DFT results

GeSi3 [P-4m2], Mn on Si's site, an ordered alloy, on the 2g site with 2 Si + 2 Ge neighbours at a mean 2.38 Å by r2SCAN -> dNN(Mn–Si) at q = +1 2.42 angstrom, displacement of Mn from the lattice site in charge state +1 0.03 angstrom, dNN(Mn–Si) at q = 0 2.39 angstrom, displacement of Mn from the lattice site in charge state 0 0.10 angstrom, dNN(Mn–Si) at q = -1 2.40 angstrom, displacement of Mn from the lattice site in charge state -1 0.06 angstrom